HISS run on H interstitial near the interfaces of ZrO₂ on SiO₂ on Si(001), 0.7 Å into the amorphous SiO2 from interface 1, the upper (001) face of Si against SiO2, bonded to 2 Si at charge +1, bonded to 1 Zr at charge -1 (remark: one site in one model; its depth differs with its charge; the same calculation in HSE06 missed its lab check) finished: thermodynamic transition level ε(+1/-1) relative to the Si valence band maximum = 0.28 eV
r²SCAN run on O vacancy with added OH near the interface of SiO2 on Si(001) (model 2), 0.8 angstroms inside the silicon from interface 1 (remark: one site in one model; one charge is only metastable; a lower structure may be missing; the same calculation in HSE06 missed its lab check) finished: thermodynamic transition level ε(+1/0) relative to the Si valence band maximum = 0.99 eV, thermodynamic transition level ε(+1/-1) relative to the Si valence band maximum = 0.84 eV
TASK run on regular Si-Si bond with added OH near the interface of Si4O5N2 on Si(001), 1.0 angstroms inside the silicon from interface 1 (remark: one site in one model; one charge is only metastable; a lower structure may be missing; its rebonding leaves an atom further out short of a bond; the defect moves or rebonds away from this site; the same calculation in HSE06 missed its lab check) finished: thermodynamic transition level ε(+1/0) relative to the Si valence band maximum = 1.36 eV, thermodynamic transition level ε(0/-1) relative to the Si valence band maximum = -0.05 eV
HISS run on a Si vacancy with added 3 H near the interface of HfSiO4 on Si(001), 3.1 Å into the Si from interface 1, the upper (001) face of Si against HfSiO4 (remark: one site in one model; the same calculation in HSE06 missed its lab check) finished: thermodynamic transition level ε(+1/0) relative to the Si valence band maximum = 0.36 eV, thermodynamic transition level ε(0/-1) relative to the Si valence band maximum = 1.27 eV